crystal	symmetry	theory	Y-projected mean phonon frequency [cm^-1]	In-projected mean phonon frequency [cm^-1]	P-projected mean phonon frequency [cm^-1]	O-projected mean phonon frequency [cm^-1]
tetragonal YIn(PO4)2	I-4m2	r2SCAN meta-GGA	215	152	642	511